First-principles data

crystal & symmetry & system & functional & bulk modulus [GPa] \\
\hline
BiSc$_3$Te$_2$ & No. 71 & - & r²SCAN & 65 \\
TaAs$_6$O$_{12}$ & No. 148 & - & r²SCAN & 19 \\
Er$_2$CuSe & No. 63 & - & r²SCAN & 83 \\
SrGeN & P4/nmm & - & r2SCAN+rVV10 & 73 \\
ZnScGaO$_4$ & No. 91 & - & r²SCAN & 179 \\
Sc$_{10}$In$_3$Te$_3$ & No. 189 & - & r2SCAN+rVV10 & 75 \\
Na$_3$Cu$_2$FeO$_6$ & No. 12 & - & r2SCAN+U & 127 \\
Ge$_2$AsTe$_6$ & No. 15 & - & r2SCAN+rVV10 & 36 \\
ThNiAg & No. 189 & - & r²SCAN & 110 \\
Sr2Cu(PO4)2 & C2/m & - & r2SCAN+U & 74 \\
CaCoC & No. 131 & - & r²SCAN & 88 \\
ScTe & Fm-3m & - & r2SCAN+rVV10 & 70 \\
Mg16TiAl12 & I-43m & no spin & r²SCAN & 57 \\
CaLa$_2$Te$_4$ & No. 122 & - & r2SCAN+rVV10 & 49 \\
Ta$_5$W$_{11}$ & No. 6 & - & r²SCAN & 283 \\
Hf3ZrO8 & P1 & - & r²SCAN & 218 \\